| compound | case | functional | remark | result |
|---|---|---|---|---|
| gaseous GeMe3(OCH2CF3)⁻ | doublet, anion of: trimethyl(2,2,2-trifluoroethoxy)germane | ωB97X-D3(BJ) | the ion is at best metastable | minimum center–ligand bond length r(Ge–C) 1.983 Å; longest center-to-ligand Ge–C distance 2.074 Å; germanium–oxygen distance 2.066 Å; minimum C-Ge-C angle 98 °; largest C–Ge–C bond angle 105 °; narrowest C–Ge–O angle 89 ° |
| low-density a-InGaZnO4 (ρ = 4.75 g/cm³) | 24 Zn atoms, pristine, quenched model 2 | HSE06 on r2SCAN geometries | such values missed their lab check; a learned potential made the glass | avg. ⁶⁷Zn QCC magnitude (C_Q, all sites) 29.6 MHz; ⟨abs(C_Q)⟩ of ⁶⁷Zn over the 4 sites with 3 Zn–O bonds each 53.0 MHz; ⟨abs(C_Q)⟩ of ⁶⁷Zn over the 18 sites with 4 Zn–O bonds each 25.1 MHz |
| the aqueous conversion of [Ni(C2H7O7P2)(H2O)5]⁺ (octahedral, triplet, ligand bound by 1 phosphoryl O, protonated at alcohol O and phosphoryl O ×3) to [Ni(C2H7O7P2)(H2O)4]⁺ (octahedral, triplet, ligand bound by 2 phosphoryl O, protonated at alcohol O and phosphoryl O ×3) | balanced by liquid water; ligand, in any protonation state: 1-hydroxyethane-1,1-diphosphonate | PBE0-D3(BJ)/SMD//B3LYP-D4 with no outer waters | not checked against measurements | ΔG° at 25 °C -5.5 kJ mol⁻¹ |
| Ge(100)-(2×1), with one OH and one H on each dimer, and every OH on the same side of the row | band of the O-H stretch of OH bonded to Ge (one mode per cell) at the reacting site after the step O-H* + SiMe3(NMe2) → O-SiMe3* + HNMe2, 1.3 nm² cell | rev-vdW-DF2 | the product may have lower forms | harmonic vibrational wavenumber ν̃ 3643 cm-1 |
| acetic acid adsorbed on bare hexagonal La2O3(0001) | adsorbed as the whole molecule, 0.83 per square nanometre | r2SCAN+rVV10 | at best metastable, as a reacted form is lower in r2SCAN+rVV10 | shortest adsorbate–surface C–La distance 3.01 Å; shortest adsorbate–surface O–La distance 2.43 Å; shortest adsorbate–surface C–O distance 1.42 Å; largest change in C-O bond length on adsorption 0.149 Å; largest Δr(C–C) upon adsorption 0.023 Å; largest change in C-H bond length on adsorption 0.009 Å |
| gas-phase dissociative ionization e⁻ + Ti(iPr)Cl3 → Ti(iPr)Cl2⁺ + Cl + 2 e⁻ | - | ωB97M-V//ωB97X-D3(BJ) | not checked against measurements | thermodynamic threshold energy at 0 K 11.67 eV |
| gas-phase addition reaction of MoO2I2 with NH3 giving Mo(NH2O)(OH)I2 | - | r2SCAN-D4//ωB97X-D3(BJ) | not checked against measurements; part of the path wasn't followed, so the barrier may be higher | TS enthalpy at 298 K vs. separated reactants (triplet path, step 1 of 2) 272.5 kJ mol⁻¹ |
| the transition state of the gas-phase ligand exchange Ru(Me-amd)2(CO)2 + Si2H6 → RuH(Me-amd)(CO)2 + CH3NC(CH3)N(CH3)SiH2SiH3 | singlet path, step 2 of 2; Me-amd: N,N'-dimethylacetamidinate | ωB97X-D3(BJ) | - | silicon–nitrogen distance for the bond that the reaction forms 1.96 Å; Si-N Mayer bond order (bond formed by the reaction) 0.58 |
| hydroxylated monoclinic HfO2(-111), with 2.3 terminal OH and 2.3 bridging OH per nm² | Cl atom (in Cl3Hf; bonded to Hf, and to Hf of the surface; one of 2 alike) of reacted HfCl4 (split into Cl3Hf (on Hf and O) and Cl (on Hf)), coverage 0.76 per nm² | r2SCAN+rVV10 | other products may be lower | length of the Cl–Hf bond 2.45 Å; chlorine–hafnium bond distance to the surface 2.79 Å; vertical position with respect to the top non-H surface atom prior to adsorption 0.9 Å |
| wurtzite AlN with Mg on 4.17% of the cation sites and Sn on 4.17% of the cation sites | stress-free, one quasi-random Al44Mg2Sn2N48 cell, uniform polarization reversal through the layered hexagonal structure | r2SCAN+rVV10 | - | volume per cation at the transition state 20.07 Å³; c/a (TS) 1.296; calculated electronic band gap (at the transition state) 3.20 eV |
| surface dissociation step C2H4(ad) → 2 CH2(ad) on Ti5Si3(0001), Si/Ti termination | - | optB88-vdW//rev-vdW-DF2 | the same calculation in rev-vdW-DF2 missed its lab check; the program warned about an electronic state | activation barrier relative to the adsorbed reactant 1.25 eV; TS energy vs. gas-phase reactant -0.61 eV |
| gaseous Ru(allyl)Cl(CO)2 | name: (allyl)dicarbonylchlororuthenium | ωB97M-V without VV10//ωB97X-D3(BJ) | - | permanent dipole moment (PDM) 3.51 D |